Q: What does LAK on r2SCAN geometries give for a Zn atom (bonded to 4 O; 2.66 Å from the defect) at interstitial H (charge +1; as a hydroxyl; nearest metals Zn at 2.2 Å, Zn at 2.3 Å, Zn at 2.5 Å, Zn at 2.7 Å and Zn at 2.7 Å) in amorphous In-Zn oxide (In:Zn = 1:3) (remark: such values missed their lab check; a learned potential made the glass)?
A: The ⁶⁷Zn quadrupole coupling C_Q (eQV_zz/h) is 21.7 MHz.

Q: What does HSE06 on r2SCAN geometries give for a Zn atom (bonded to 4 O; 3.46 Å from the defect) at an O vacancy (charge +2; the missing O was bonded to 4 Zn; nearest metals Zn at 2.1 Å, Zn at 2.4 Å, Zn at 2.5 Å, Zn at 3.1 Å and Zn at 3.2 Å) in amorphous ternary oxide containing indium and zinc in a mole ratio of 1 to 5 (remark: such values missed their lab check; a learned potential made the glass; includes a lasting rearrangement of the glass)?
A: The ⁶⁷Zn quadrupole coupling C_Q (eQV_zz/h) is 23.5 MHz.

Q: What does DFT (r2SCAN) give for a Zn atom (neighbours O at 1.92, 1.94 and 2.27 Å; H at 1.58 Å; nearest metal Zn at 2.73 Å; 1.58 Å from the defect) at interstitial H (charge -1; as H on metal; nearest metals Zn at 1.6 Å, Zn at 2.0 Å, Zn at 2.7 Å, Zn at 2.9 Å and Zn at 3.0 Å) in amorphous ternary oxide containing gallium and zinc in a mole ratio of 1 to 2 (remark: such values missed their lab check; a learned potential made the glass; usually not the lowest form at this charge; includes a lasting rearrangement of the glass)?
A: The ⁶⁷Zn quadrupole coupling C_Q (eQV_zz/h) is 35.7 MHz and the electric-field-gradient (EFG) asymmetry η is 0.81.

Q: What does DFT (r2SCAN) give for a Zn atom (bonded to 4 O; 3.15 Å from the defect) at an O vacancy holding one H (charge +1; as H on metal; the missing O was bonded to 2 Ga and 2 Zn; nearest metals Ga at 1.8 Å, Ga at 2.1 Å, Zn at 2.4 Å, Zn at 2.4 Å and Zn at 3.5 Å) in amorphous ternary oxide containing gallium and zinc in a mole ratio of 1 to 1 (remark: such values missed their lab check; a learned potential made the glass)?
A: The ⁶⁷Zn quadrupole coupling C_Q (eQV_zz/h) is 22.4 MHz and the electric-field-gradient (EFG) asymmetry η is 0.42.

Task: estimate the LAK on r2SCAN geometries result for a Zn atom (bonded to 4 O; 3.60 Å from the defect) at an O vacancy holding one H (charge -1; as H on metal; the missing O was bonded to 4 Zn; nearest metals Zn at 1.6 Å, Zn at 1.7 Å, Zn at 1.7 Å, Zn at 2.2 Å and Zn at 3.5 Å) in amorphous ternary oxide containing gallium and zinc in a mole ratio of 1 to 5 (remark: such values missed their lab check; a learned potential made the glass; metals trap two of the electrons, and in HSE06 such forms are almost never as stable as charge +1).
Answer: ⁶⁷Zn quadrupole coupling C_Q (eQV_zz/h) -14.1 MHz

Q: What does DFT (r2SCAN) give for a Zn atom (bonded to 4 O; 3.23 Å from the defect) at an O vacancy with one H 2.9 Å away (charge -1; as H on metal; the missing O was bonded to 4 Zn; the metals nearest to the vacant site are Zn at 1.5 Å, Zn at 1.6 Å, Zn at 1.8 Å, Zn at 2.3 Å and Zn at 3.2 Å) in amorphous ternary oxide containing indium and zinc in a mole ratio of 1 to 2 (remark: such values missed their lab check; a learned potential made the glass; it may ionize in a larger cell; metals trap two of the electrons, and in HSE06 such forms are almost never as stable as charge +1)?
A: The ⁶⁷Zn quadrupole coupling C_Q (eQV_zz/h) is 35.2 MHz and the electric-field-gradient (EFG) asymmetry η is 0.21.

Q: What does LAK on r2SCAN geometries give for a Zn atom (bonded to 4 O; 3.61 Å from the defect) at interstitial H (charge +1; as a hydroxyl; nearest metals Zn at 2.4 Å, Zn at 2.4 Å, Zn at 2.4 Å, Zn at 2.6 Å and In at 2.7 Å) in a-In–Ga–Zn–O with cation ratio In:Ga:Zn = 1:1:4 (remark: such values missed their lab check; a learned potential made the glass; includes a lasting rearrangement of the glass)?
A: The ⁶⁷Zn quadrupole coupling C_Q (eQV_zz/h) is 22.1 MHz.

Q: What does DFT (r2SCAN) give for a Zn atom (neighbours O at 2.00, 2.04 and 2.10 Å; H at 1.64 Å; nearest metal Zn at 2.62 Å; 1.64 Å from the defect) at interstitial H (charge -1; as H on metal; nearest metals Zn at 1.6 Å, Zn at 1.7 Å, Zn at 2.9 Å, Zn at 3.1 Å and Zn at 3.2 Å) in amorphous In-Ga-Zn oxide (In:Ga:Zn = 1:3:6) (remark: such values missed their lab check; a learned potential made the glass; usually not the lowest form at this charge; includes a lasting rearrangement of the glass)?
A: The ⁶⁷Zn quadrupole coupling C_Q (eQV_zz/h) is -25.3 MHz and the electric-field-gradient (EFG) asymmetry η is 0.76.

Task: estimate the HSE06 on r2SCAN geometries result for a Zn atom (bonded to 4 O; 2.78 Å from the defect) at interstitial H (charge -1; as a hydroxyl; nearest metals Ga at 2.3 Å, Zn at 2.5 Å, Ga at 2.7 Å, Zn at 2.8 Å and Ga at 2.9 Å) in amorphous ternary oxide containing gallium and zinc in a mole ratio of 2 to 1 (remark: such values missed their lab check; a learned potential made the glass; metals trap two of the electrons).
Answer: ⁶⁷Zn quadrupole coupling C_Q (eQV_zz/h) 31.3 MHz

Q: What does HSE06 on r2SCAN geometries give for a Zn atom (bonded to 4 O; 3.30 Å from the defect) at an O vacancy holding two H (charge 0; as two H on metals; the missing O was bonded to 2 In and 2 Zn; nearest metals In at 2.0 Å, Zn at 2.0 Å, Zn at 2.2 Å, In at 2.7 Å and Ga at 3.3 Å) in amorphous InGaZnO4 (cooled at 3 K/ps) (remark: such values missed their lab check; a learned potential made the glass)?
A: The ⁶⁷Zn quadrupole coupling C_Q (eQV_zz/h) is -18.0 MHz.